## amorphous InGaZnO4 (cooled at 270 K/ps), O atom (neighbours Zn at 1.90 Å (which has 4 O), Zn at 1.95 Å (4 O), In at 2.09 Å (5 O), Zn at 2.09 Å (5 O); 3.29 Å from the defect) at an O vacancy (charge 0; the missing O was bonded to 1 In, 1 Ga and 1 Zn; nearest metals Ga at 1.6 Å, In at 2.4 Å, Zn at 2.5 Å, Zn at 2.8 Å and In at 3.0 Å)
DFT (r2SCAN) results
remark: not checked against measurements; a learned potential made the glass; it may ionize in a larger cell; with the core hole its sign may differ
O 1s binding energy shift without final-state effects, relative to the O average in the defect-free film: -0.31 eV
O 1s BE shift (initial state only, same atom, defective minus pristine): 0.18 eV